First-principles data

crystal; symmetry; system; method; result
V2W; I4/mmm; on the lattice of Nb2W; r²SCAN+rVV10; "density of states within about 0.2 eV of the Fermi level 1.473 states/eV per atom; mean Fermi velocity 3.028 10⁵ m/s"
SrPdCu4; P-6m2; -; HSE12s; density of states within about 0.2 eV of the Fermi level 0.270 states/eV per atom
BaIrNiAg; R3m; -; r²SCAN+rVV10; "density of states within about 0.2 eV of the Fermi level 0.623 states/eV per atom; mean Fermi velocity 2.591 10⁵ m/s"
In2GaAs2Sb; P-3m1; shear strain of +3.38% between the [0001] and [1-100] directions; MN15-L; density of states within about 0.2 eV of the Fermi level 0.428 states/eV per atom